compound & space group & case & method & calculated band-gap energy [eV] \\
\hline
CuO (copper(II) oxide) & #29 & in the SnO lattice & rVV10 & 0.00 \\
Mo$_8$W & #139 & +2.4% (100) biaxial strain & PBEsol & 0.00 \\